Calculated properties

At the GGA-PBE level, a (0001)-oriented surface of 4H hexagonal Ag (d_slab = 7.3 Å) shows a near-Fermi-level density of states (DOS, window half-width ≈ 0.2 eV) of 0.304 states/eV per atom.
At the GGA-PBE level, a (100)-oriented film of chromium phosphide (CrP) (roughly 8 angstroms thick) shows a near-Fermi-level density of states (DOS, window half-width ≈ 0.2 eV) of 0.975 states/eV per atom.